With binary-encounter-Bethe (BEB) theory on Hartree-Fock orbitals with an ωB97M-V threshold, we obtain for gaseous ZnH(NEtMe) (name: (ethylmethylamido)hydridozinc) (remark: not checked against measurements) a peak total electron-impact ionization cross section of 13.7 Å² and an electron energy at the peak of the ionization cross section of 78 eV.

With binary-encounter-Bethe (BEB) theory on Hartree-Fock orbitals with an ωB97M-V threshold, we obtain for gaseous AlH(CF3) (name: hydrido(trifluoromethyl)aluminium) (remark: not checked against measurements) a peak total electron-impact ionization cross section of 7.42 Å² and an electron energy at the peak of the ionization cross section of 92 eV.

Calculations on gaseous NbOCl2 (name: dichlorooxoniobium) with binary-encounter-Bethe (BEB) theory on Hartree-Fock orbitals with an ωB97M-V threshold (remark: not checked against measurements; Hartree-Fock's electronic state may differ from DFT's) yield a peak total electron-impact ionization cross section of 11.0 Å² and an electron energy at the peak of the ionization cross section of 78 eV.

With binary-encounter-Bethe (BEB) theory on Hartree-Fock orbitals with an ωB97M-V threshold, we obtain for gaseous GaMe (name: methylgallium) (remark: not checked against measurements) a peak total electron-impact ionization cross section of 6.77 Å² and an electron energy at the peak of the ionization cross section of 65 eV.

With binary-encounter-Bethe (BEB) theory on Hartree-Fock orbitals with an ωB97M-V threshold, we obtain for gaseous Ru(OH)3 (name: trihydroxoruthenium) (remark: not checked against measurements; Hartree-Fock's electronic state may differ from DFT's) a peak total electron-impact ionization cross section of 9.86 Å² and an electron energy at the peak of the ionization cross section of 94 eV.

Calculations on gaseous TiCl2(OMe)2 (name: dichlorodimethoxotitanium) with binary-encounter-Bethe (BEB) theory on Hartree-Fock orbitals with an ωB97M-V threshold (remark: not checked against measurements; Hartree-Fock's electronic state may differ from DFT's) yield a peak total electron-impact ionization cross section of 17.0 Å² and an electron energy at the peak of the ionization cross section of 81 eV.

Calculations on gaseous ZnEt(NiPr2) (name: (diisopropylamido)(ethyl)zinc) with binary-encounter-Bethe (BEB) theory on Hartree-Fock orbitals with an ωB97M-V threshold (remark: not checked against measurements) yield a peak total electron-impact ionization cross section of 26.4 Å² and an electron energy at the peak of the ionization cross section of 77 eV.

Calculations on gaseous SbCl (name: antimony monochloride) with binary-encounter-Bethe (BEB) theory on Hartree-Fock orbitals with an ωB97M-V threshold (remark: not checked against measurements) yield a peak total electron-impact ionization cross section of 8.24 Å² and an electron energy at the peak of the ionization cross section of 56 eV.

Calculations on gaseous HfF4(CO) (name: carbonyltetrafluorohafnium) with binary-encounter-Bethe (BEB) theory on Hartree-Fock orbitals with an ωB97M-V threshold (remark: not checked against measurements; its ionization threshold is unsure; Hartree-Fock's electronic state may differ from DFT's) yield a peak total electron-impact ionization cross section of 9.15 Å² and an electron energy at the peak of the ionization cross section of 119 eV.

Calculations on gaseous SeCl3 (name: selenium trichloride) with binary-encounter-Bethe (BEB) theory on Hartree-Fock orbitals with an ωB97M-V threshold (remark: not checked against measurements) yield a peak total electron-impact ionization cross section of 12.8 Å² and an electron energy at the peak of the ionization cross section of 69 eV.

Calculations on gaseous HfCpBr2 (name: dibromo(cyclopentadienyl)hafnium) with binary-encounter-Bethe (BEB) theory on Hartree-Fock orbitals with an ωB97M-V threshold (remark: not checked against measurements; Hartree-Fock's electronic state may differ from DFT's) yield a peak total electron-impact ionization cross section of 22.4 Å² and an electron energy at the peak of the ionization cross section of 67 eV.

With binary-encounter-Bethe (BEB) theory on Hartree-Fock orbitals with an ωB97M-V threshold, we obtain for gaseous Zr(NHMe)4 (name: tetrakis(methylamido)zirconium) (remark: not checked against measurements; Hartree-Fock's electronic state may differ from DFT's) a peak total electron-impact ionization cross section of 25.8 Å² and an electron energy at the peak of the ionization cross section of 76 eV.

Calculations on gaseous GaMe3(C2H4) (name: (ethylene)trimethylgallium) with binary-encounter-Bethe (BEB) theory on Hartree-Fock orbitals with an ωB97M-V threshold (remark: not checked against measurements) yield a peak total electron-impact ionization cross section of 17.6 Å² and an electron energy at the peak of the ionization cross section of 73 eV.

With binary-encounter-Bethe (BEB) theory on Hartree-Fock orbitals with an ωB97M-V threshold, we obtain for gaseous SiH2(NHMe2) (name: (dimethylamine)dihydridosilicon) (remark: not checked against measurements) a peak total electron-impact ionization cross section of 12.7 Å² and an electron energy at the peak of the ionization cross section of 64 eV.

Calculations on gaseous Ta(vinyl)F4 (name: tetrafluoro(vinyl)tantalum) with binary-encounter-Bethe (BEB) theory on Hartree-Fock orbitals with an ωB97M-V threshold (remark: not checked against measurements; Hartree-Fock's electronic state may differ from DFT's) yield a peak total electron-impact ionization cross section of 11.1 Å² and an electron energy at the peak of the ionization cross section of 104 eV.

With binary-encounter-Bethe (BEB) theory on Hartree-Fock orbitals with an ωB97M-V threshold, we obtain for gaseous AlH(SiH3) (name: hydrido(silyl)aluminium) (remark: not checked against measurements) a peak total electron-impact ionization cross section of 9.04 Å² and an electron energy at the peak of the ionization cross section of 52 eV.

With binary-encounter-Bethe (BEB) theory on Hartree-Fock orbitals with an ωB97M-V threshold, we obtain for gaseous PtCl3 (name: platinum trichloride) (remark: not checked against measurements; Hartree-Fock's electronic state may differ from DFT's) a peak total electron-impact ionization cross section of 13.5 Å² and an electron energy at the peak of the ionization cross section of 76 eV.

With binary-encounter-Bethe (BEB) theory on Hartree-Fock orbitals with an ωB97M-V threshold, we obtain for gaseous AuMe2(PMe3) (name: dimethyl(trimethylphosphine)gold) (remark: not checked against measurements; Hartree-Fock's electronic state may differ from DFT's) a peak total electron-impact ionization cross section of 24.4 Å² and an electron energy at the peak of the ionization cross section of 72 eV.

With binary-encounter-Bethe (BEB) theory on Hartree-Fock orbitals with an ωB97M-V threshold, we obtain for gaseous SiMe3(NHSiMe3) (name: hexamethyldisilazane (HMDS)) (remark: not checked against measurements) a peak total electron-impact ionization cross section of 25.7 Å² and an electron energy at the peak of the ionization cross section of 72 eV.

With binary-encounter-Bethe (BEB) theory on Hartree-Fock orbitals with an ωB97M-V threshold, we obtain for gaseous GeMe(OH)2 (name: dihydroxo(methyl)germanium) (remark: not checked against measurements) a peak total electron-impact ionization cross section of 9.39 Å² and an electron energy at the peak of the ionization cross section of 80 eV.

Calculations on gaseous ZnCl(OiPr) (name: chloro(isopropoxo)zinc) with binary-encounter-Bethe (BEB) theory on Hartree-Fock orbitals with an ωB97M-V threshold (remark: not checked against measurements) yield a peak total electron-impact ionization cross section of 14.7 Å² and an electron energy at the peak of the ionization cross section of 82 eV.

Calculations on gaseous SiCl(NH2) (name: amidochlorosilicon) with binary-encounter-Bethe (BEB) theory on Hartree-Fock orbitals with an ωB97M-V threshold (remark: not checked against measurements) yield a peak total electron-impact ionization cross section of 8.91 Å² and an electron energy at the peak of the ionization cross section of 67 eV.

Calculations on gaseous ScOBr (name: bromooxoscandium) with binary-encounter-Bethe (BEB) theory on Hartree-Fock orbitals with an ωB97M-V threshold (remark: not checked against measurements; Hartree-Fock's electronic state may differ from DFT's) yield a peak total electron-impact ionization cross section of 9.35 Å² and an electron energy at the peak of the ionization cross section of 69 eV.

With binary-encounter-Bethe (BEB) theory on Hartree-Fock orbitals with an ωB97M-V threshold, we obtain for gaseous Hf(NH2)(NMe2)3 (name: amidotris(dimethylamido)hafnium) (remark: not checked against measurements; Hartree-Fock's electronic state may differ from DFT's) a peak total electron-impact ionization cross section of 30.2 Å² and an electron energy at the peak of the ionization cross section of 76 eV.

With binary-encounter-Bethe (BEB) theory on Hartree-Fock orbitals with an ωB97M-V threshold, we obtain for gaseous IrO2(OH) (name: hydroxodioxoiridium) (remark: not checked against measurements; its ionization threshold is unsure; Hartree-Fock's electronic state may differ from DFT's) a peak total electron-impact ionization cross section of 8.38 Å² and an electron energy at the peak of the ionization cross section of 98 eV.

Calculations on gaseous Zr(MeCp) (name: (methylcyclopentadienyl)zirconium) with binary-encounter-Bethe (BEB) theory on Hartree-Fock orbitals with an ωB97M-V threshold (remark: not checked against measurements; Hartree-Fock's electronic state may differ from DFT's; a ground state's spin is unsure) yield a peak total electron-impact ionization cross section of 19.4 Å² and an electron energy at the peak of the ionization cross section of 64 eV.

Calculations on gaseous BCl2I (name: dichloroiodoborane) with binary-encounter-Bethe (BEB) theory on Hartree-Fock orbitals with an ωB97M-V threshold (remark: not checked against measurements) yield a peak total electron-impact ionization cross section of 12.5 Å² and an electron energy at the peak of the ionization cross section of 64 eV.

Calculations on gaseous Ir(OAc)3 (name: tris(acetato)iridium) with binary-encounter-Bethe (BEB) theory on Hartree-Fock orbitals with an ωB97M-V threshold (remark: not checked against measurements; Hartree-Fock's electronic state may differ from DFT's) yield a peak total electron-impact ionization cross section of 25.3 Å² and an electron energy at the peak of the ionization cross section of 91 eV.

Calculations on gaseous Ir(chd) (name: (1,3-cyclohexadiene)iridium) with binary-encounter-Bethe (BEB) theory on Hartree-Fock orbitals with an ωB97M-V threshold (remark: not checked against measurements; Hartree-Fock's electronic state may differ from DFT's) yield a peak total electron-impact ionization cross section of 20.5 Å² and an electron energy at the peak of the ionization cross section of 72 eV.

Calculations on gaseous InCl(OEt) (name: chloro(ethoxo)indium) with binary-encounter-Bethe (BEB) theory on Hartree-Fock orbitals with an ωB97M-V threshold (remark: not checked against measurements) yield a peak total electron-impact ionization cross section of 13.6 Å² and an electron energy at the peak of the ionization cross section of 78 eV.

With binary-encounter-Bethe (BEB) theory on Hartree-Fock orbitals with an ωB97M-V threshold, we obtain for gaseous SiCp (name: (cyclopentadienyl)silicon) (remark: not checked against measurements) a peak total electron-impact ionization cross section of 15.1 Å² and an electron energy at the peak of the ionization cross section of 64 eV.

Calculations on gaseous CuCp(PF3) (name: (cyclopentadienyl)(trifluorophosphine)copper) with binary-encounter-Bethe (BEB) theory on Hartree-Fock orbitals with an ωB97M-V threshold (remark: not checked against measurements; Hartree-Fock's electronic state may differ from DFT's) yield a peak total electron-impact ionization cross section of 17.3 Å² and an electron energy at the peak of the ionization cross section of 97 eV.